{"compound": "gas-phase dissociative ionization e⁻ + Co(MeCp)H → CoH + MeCp⁺ + 2 e⁻", "method": "ωB97M-V//ωB97X-D3(BJ)", "remark": "not checked against measurements; a ground state's spin is unsure", "thermochemical threshold energy at 0 K [eV]": 11.11}
{"compound": "Pb-doped monoclinic HfO2 (P21/c) with Pb on 3.12% of cation sites and charge-compensating vacancies on 1.56% of O sites", "system": "stress-free, one quasi-random Hf31PbO63 cell", "method": "DFT-r2SCAN", "remark": "not checked against measurements", "shortest edge of the pseudocubic cell [Å]": 5.109, "middle edge of the pseudocubic cell [Å]": 5.203, "longest edge of the pseudocubic cell [Å]": 5.294}
{"compound": "LuAgSn", "space_group": "P63mc", "system": "r2SCAN structure", "method": "LAK", "product ρλ of resistivity and mean free path (constant mean free path, along a) [×10⁻¹⁶ Ω m²]": 49.2, "product ρλ of resistivity and mean free path (constant mean free path, along c) [×10⁻¹⁶ Ω m²]": 109, "product ρλ of resistivity and mean free path (constant mean free path, from the conductivity's mean over directions) [×10⁻¹⁶ Ω m²]": 60.1}
{"compound": "Cu(111)/double-layer graphene coincidence interface containing Bi", "system": "one solute atom per 0.66 nm², matched at 12:13 surface cells, rotated by 16.1°, graphene strained by -1.5% and -1.5%", "method": "r2SCAN+rVV10", "remark": "not checked against measurements; an idealized interface, with no sites tried inside the graphene", "free-surface segregation energy from a substitutional site in bulk Cu (negative if bound) (solute on the Cu fracture surface) [eV]": -2.81}
{"compound": "a-InAlO_x (In:Al = 2:1)", "method": "DD-PBE0", "remark": "a learned potential made the glass; not checked against measurements", "electronic dielectric constant": 3.52}
{"compound": "InGaZnO4", "space_group": "P2/m", "system": "Zn on In's site, Ga and Zn ordered in rows, charge +1, spin 1, on the In site with 6 O at a mean 2.19 Å, about Cs symmetry, nucleus: In with 6 O at 2.15 to 2.24 Å, 2.24 Å from the atom with the most spin, mean of 2 alike", "method": "DD-PBE0 on HSE06 geometries", "remark": "the isotropic part lacks core polarization", "isotropic ¹¹⁵In hyperfine coupling a [MHz]": -28.4, "axial ¹¹⁵In hyperfine coupling b (A∥ = a + 2b) [MHz]": -0.61}
{"compound": "gaseous B(SiH3)2", "system": "name: bis(silyl)boron", "method": "B2GP-PLYP-D3(BJ)//ωB97X-D3(BJ)", "remark": "not checked against measurements", "vertical ionization energy [eV]": 7.52, "adiabatic ionization energy [eV]": 7.21, "vertical electron affinity [eV]": 1.13, "adiabatic electron affinity [eV]": 1.50, "anion vertical detachment energy [eV]": 1.77}
{"compound": "uncovered (0001) face of ruthenium", "system": "surface Ru atom (bonded to 9 Ru, and to Nb of the adsorbate; 0.1 Å below the adsorbate-free surface's top heavy atom) beside intact adsorbed NbCl5, coverage 0.99 per nm²", "method": "RPBE ΔSCF on r2SCAN+rVV10 geometries", "remark": "its lab check passed, but had no case like this", "core-level Ru 3d5/2 binding energy (from the Fermi level, calibrated to one measured line) [eV]": 279.65, "core-level Ru 3d5/2 binding-energy shift (relative to the substrate's own line) [eV]": -0.35}